formula & symmetry & theory & net moment with spins free to turn [μB per formula unit] \\
\hline
CuSrO$_{2}$ & P6/mmm, #191 & r2SCAN, by a search for non-collinear orders & 0.00 \\